gas-phase abstraction Mo((CH3)3CN)2(N(CH3)2)2 + OH → Mo(CH3C(CH2)(CH3)N)((CH3)3CN)(N(CH3)2)2 + H2O | ωB97M-V//ωB97X-D3(BJ) (remark: this method missed its lab check on activation energies) | activation enthalpy at 298 K (from separated reactants, doublet path): -16.3 kJ/mol
otherwise H-saturated 3C-SiC(001)-2×1 slab, reaction GeH4(g) → GeH3* + H* (dissociative adsorption) at the two atoms of one dimer (bare Si and bare Si), 1.52 nm² cell | RPBE//r2SCAN+rVV10 (remark: r2SCAN+rVV10 missed its lab check on barriers) | activation barrier (from the adsorbed state): 0.27 eV | transition-state energy (relative to the separated reactants): 0.31 eV | reverse barrier: 2.68 eV | overall barrier (largest rise from any state to a later one): 0.31 eV
aqueous-phase Si-H cleavage reaction between HF and the SiH(GeH3)(OH)-H cluster representing SiGe, 3 further explicit waters, etchant at 1 mol/L, associative path | ωB97M-V/C-PCM//B3LYP-D4 (remark: this method missed its lab check) | Gibbs energy barrier at 25 °C (largest rise from the reactants or any minimum reached first): 73.5 kJ/mol | log10 of the Eyring rate per bond in s⁻¹ (25 °C, 1 mol/L of etchant): -0.1
aqueous-phase Ge–N bond scission by F⁻ in the model cluster GeF3-NH2 for the oxidised surface of germanium nitride, 3 further explicit waters, etchant at 1 mol/L, associative path | B3LYP-D4/C-PCM (remark: this method missed its lab check) | Gibbs energy rise at 25 °C (between the two points that set ωB97M-V's barrier): 73.2 kJ/mol
diffusion of the Si self-interstitial along the (103)[010] symmetric tilt grain boundary in C11b WSi2 | PBEsol (remark: not checked against measurements) | segregation energy from the same defect in bulk WSi2 (negative if bound): -1.19 eV
insertion reaction IrH(CO)4 + SiCl2 → Ir(SiHCl2)(CO)4 in the gas phase | ωB97X-D3(BJ) | Ir-H distance (broken bond, in the product): 3.30 Å | Ir-H Mayer bond order (broken bond, in the product): 0.00 | Ir-Si distance (new bond in the product): 2.39 Å | Ir-Si Mayer bond order (new bond in the product): 0.78 | Si-H distance (new bond in the product): 1.48 Å | Si-H Mayer bond order (new bond in the product): 0.94
the gas-phase dissociative electron attachment e⁻ + Ti(GeH3)(NMe2)3 → Ti(GeH3)(NMe2)2 + NMe2⁻ | ωB97M-V//ωB97X-D3(BJ) (remark: not checked against measurements) | thermochemical threshold energy at 0 K: 2.98 eV
H2O2 on GaN(0001) with the top Ga atoms 75% NH2- and 25% NH3-covered, coverage 0.95 per nm², intact | r2SCAN+rVV10 (remark: not checked against measurements; the slab has an unscreened polarization field) | adsorption energy (negative if bound): -0.52 eV
amorphous Al3O3N, reaction Al-N + H2 → Al-H + H-N of one molecule with one Al-N bond, at one 1.97 Å bond picked as typical, with the attacked Al bonded to 3 O and 2 N, and the leaving N to 4 Al at angles of 88°, 98° and 124° to the bond | r2SCAN+rVV10 (remark: barely checked against measurements; a learned potential made the glass; other bonds change too; probably about 0.2 eV too low, to judge by coupled cluster on molecules; the search is unsure in glasses with a metal) | transition-state energy (relative to the free gas and the empty glass): 2.65 eV | activation barrier (from the molecule's lowest state beside the bond): 1.70 eV
insertion reaction Ta(CH3)3Cl2 + SiHCl → Ta(SiHClCH3)(CH3)2Cl2 in the gas phase | ωB97X-D3(BJ) | reaction entropy at 298 K and 1 bar: -167.9 J/(mol K) | zero-point contribution to the reaction enthalpy: 14.0 kJ/mol
amorphous SiO2 with an orthorhombic Hf0.5Zr0.5O2(100) overlayer, added N atom (bonded to 1 O at 1.49 Å, 1 Zr at 2.02 Å and 1 Hf at 2.14 Å; 0.6 Å into the orthorhombic Hf0.5Zr0.5O2 from the interface) at an O vacancy with added N (charge +1; 0.6 Å into the orthorhombic Hf0.5Zr0.5O2 from the interface) in a stack | r2SCAN ΔSCF on HSE06 geometries (remark: atoms' shifts narrowly missed their lab check; one small model of the interface; the alloy is an ordered stand-in; includes a wider rearrangement of the stack) | core-level N 1s binding energy (from the valence band maximum of orthorhombic Hf0.5Zr0.5O2, calibrated to one measured line): 395.50 eV
freestanding anatase (I41/amd) TiO2 (101) slab with 6 cation layers, 2×1 cell, bare, doped with 1 Al for Ti and 1 F for O per 39 Å² cell, dopants in the outermost cation layer | one-shot HSE06 on r2SCAN+rVV10 orbitals and geometries (remark: not checked against measurements; one-shot gaps come out too wide in this compound; the k-mesh can miss a band edge) | electron affinity (face near the dopants): 4.34 eV | electron affinity (far face): 4.26 eV | calculated band gap (counting any surface states): 4.1 eV
antipolar orthorhombic (Pbca) Hf0.5Zr0.5O2 doped with 6.25 cat.% Sr, charge-compensated by oxygen vacancies on 3.12% of the O sites, clamped to the polar phase's (111) plane at +2% biaxial strain, in its own lowest orientation, one quasi-random Hf15Zr15Sr2O62 cell | r2SCAN+rVV10 (remark: not checked against measurements) | shortest edge of the pseudocubic cell: 5.064 Å | middle edge of the pseudocubic cell: 5.158 Å | longest edge of the pseudocubic cell: 5.308 Å
HfSiO4 (space group I41/amd), La on Hf's site next to P on Si's site, in its lowest form at each charge | r²SCAN (remark: not checked against measurements) | relaxation volume (charge 0): 16.0 Å³ | slope of the formation energy with tensile biaxial strain in the (001) plane (charge 0): -369 meV/% | slope of the formation energy with tensile strain under uniaxial stress along [100] (charge 0, minimum over orientations): -176 meV/% | slope of the formation energy with tensile strain under uniaxial stress along [100] (charge 0, maximum over orientations): -174 meV/%
NbB2 (space group P6/mmm), Bi on Nb's site | PBEsol on r2SCAN geometries (remark: not checked against measurements) | solution energy (against bulk Bi and bulk Nb): 8.46 eV
an interstitial N2 molecule in amorphous In-Zn oxide (In:Zn = 1:1), mean over sites beside voids | HISS (remark: a learned potential made the glass; not checked against measurements; a lower hop is often missed; one hop doesn't show how mobile it is) | lowest single-hop barrier (charge 0, N2 moves to another place): 1.61 eV